First-principles data

At the r2SCAN level, ZrRh3B in Pm-3m shows an interband ε_2 at 3 eV of 36 and an interband ε_2 at 5 eV of 11.

According to r2SCAN, Fe2Al in Pnma has a cell volume per atom of 12.4 Å^3/atom.

According to r2SCAN, europium thioaluminate in Cccm has an average electron effective mass of 0.67 mₑ.

According to r2SCAN+rVV10, LaZrSe3 in Cmcm has a bulk modulus of 80 GPa.

At the r2SCAN level, Fe2IrSi in F-43m shows a volume-normalized absorption cross section of a small nanosphere in water (400–700 nm) of 15 μm²/μm³ and a volume-normalized absorption cross section of a small nanosphere in water (700–1350 nm) of 4.7 μm²/μm³.

At the r2SCAN level, BaMgCdF6 in Imma shows a Mg quadrupolar coupling magnitude of 5.78 MHz, a Mg NQR frequency ν_NQR (highest line) of 1.69 MHz, a principal EFG component V_zz at the Cd site of -6.01 ×10²¹ V/m² and an EFG asymmetry (Cd) of 0.45.

At the r2SCAN+rVV10 shifted to the HSE06 gap level, Ac2GeBr2 in R-3m shows a refractive index in the long-wavelength limit of 3.02, an electronic part of the relative permittivity (ε_el) of 9.14, a 589 nm refractive index of 2.71, a birefringence Δn at long wavelengths of 0.617, a Δn at 589 nm of 0.907 and a direct-transition absorption onset at α = 1 × 10⁴ cm⁻¹ of 0.96 eV.

According to r2SCAN+rVV10, C15H15BrO3 in P21 has a C–H nearest-neighbor distance of 1.08 Å, a C–O nearest-neighbor distance of 1.21 Å, a minimum C–C interatomic distance of 1.33 Å and a C–Br nearest-neighbor distance of 1.90 Å.

At the r2SCAN level, FeTa4S8 in P63/mmc shows a magnitude of m_s(Fe) with SOC of 3.20 Bohr magnetons and a net spin moment with SOC of 3.24 μB per formula unit.

According to r2SCAN, Co3Te4 in C2/m has a cell volume per atom of 20.4 Å^3/atom.

According to r2SCAN, Mg14ZrSn in Amm2 has a reflectivity (450 nm) of 78 %, a reflectivity (550 nm) of 76 %, a reflectivity (633 nm) of 78 % and a reflectivity (650 nm) of 78 %.

According to r2SCAN, Sr2RhInN in P4/mmm has an interband ε_2 at 3 eV of 4.6 and an interband ε_2 at 5 eV of 4.7.

At the r2SCAN level, La2GaGe2 in C2/m shows a formation energy from the elements of -0.88 eV per atom.

According to r2SCAN, HfTiInC in P-3m1 has a Re ε_r at 633 nm wavelength of 5.6 and an imaginary part of the relative permittivity at 633 nm of 20.

At the r2SCAN+U level, CsPu2F7 in Cmmm shows a formation energy from the elements of -3.92 eV per atom.

At the HSE06 level, Nd3CuSnSe7 in P63 (remark: 4f levels left out) shows a theoretical VBM–CBM gap of 2.15 eV.